At the HSE06 ΔSCF on r2SCAN+rVV10 geometries level, an O atom (bonded to C, and to Hf of the surface; O-C 1.18 Å, O-surface Hf 2.43 Å) of intact adsorbed CoCp(CO)2 on hydroxylated ($\bar{1}$11) surface of monoclinic HfO$_{2}$ with 2.3 terminal and 2.3 bridging OH groups per nm² (surface coverage 0.76 nm⁻²) (remark: not checked against measurements; a bond of the surface opens; less sure, as electrons probably drifted into a level that the hole pulls down) shows a core-level O 1s binding-energy shift (relative to O bonded to C in gaseous CoCp(CO)2) of -0.98 eV.
At the PBEsol ΔSCF on HSE06 geometries level, an O atom (bonded to 2 Si at 1.62 Å with an angle of 149°; 1.6 Å from the defect's centre; 1.8 Å into the amorphous SiO2 from the interface) at a Si dangling bond (backed by two O and one Si) (charge 0; spin moment 1 μB; 1.4 Å into the amorphous SiO2 from the interface) in a stack of SiO2 on Si(110) (remark: atoms' shifts narrowly missed their lab check; one small model of the interface; the mean of any spin-split line) shows an O 1s XPS peak shift toward higher binding energy from the average position inside the amorphous SiO$_{2}$ before the defect is introduced of -0.80 eV.